In3GaP4 (Cm) (-1.5% biaxial strain in the (001) plane) was studied in LDA (remark: doubtful: the gap is so narrow that the bands may be inverted), where its hole effective mass (harmonic mean over directions) equals 0.094 m_e. ordered Na0.6Li0.4F (R-3m, rhombohedral) was studied in WC, where its calculated band-gap energy equals 6.87 eV. Within GGA-PBE, KFe2S6 (Fd-3m) (at 8 GPa) (remark: not the ground state) is found to have an atomic volume of 17.9 Å3/atom. Within r²SCAN, SnGeSi4 (Cm, monoclinic) (uniaxially strained by +2.4% along [100]) is found to have an a-axis lattice constant of 11.40 Å, a length of lattice vector b of 3.969 Å, a unit-cell parameter c of 13.19 Å, a density ρ of 3.380 g/cm³, an avg. NN distance rNN of 2.411 Å and a shortest Si–X distance (X in the first shell) of 2.349 Å.